[transition-state theory on optB88-vdW//r²SCAN+rVV10 (no better than guessing on published processes)] bare NiSi(010), in the setting Pnma, whose b is the shortest axis versus methylated amorphous SiO2 (a model of SiOCH), with 2.8 Si-CH3 and 1.4 OH per nm², initial uptake of tricarbonyl(2,3-dimethylbutadiene)ruthenium with no inhibitor, at 10 Pa precursor (remark: r2SCAN+rVV10 missed its lab check on sticking probabilities; first steps on ideal surfaces, not a film's selectivity; one patch of a glass that a learned potential made; the limits are for a further step that takes 1 s or no time; the slab has a lower form; the slab may have a lower form; this approach missed its lab check on selectivity; uptake on SiOCH may be too low): lower limit of log10 of the uptake rate on NiSi(010) over that on SiOCH at 250 °C = 9.4, lower limit of log10 of the uptake rate on NiSi(010) over that on SiOCH at 350 °C = 6.8, upper limit of the base-10 logarithm of the uptake rate on NiSi(010) relative to SiOCH at 250 °C = 11.2, upper limit of the base-10 logarithm of the uptake rate on NiSi(010) relative to SiOCH at 350 °C = 11.7